Calculated properties

According to r²SCAN, a sheet of ordered NiGaS2Br1.5Cl0.5 has a ΔH_f of -0.65 eV/atom.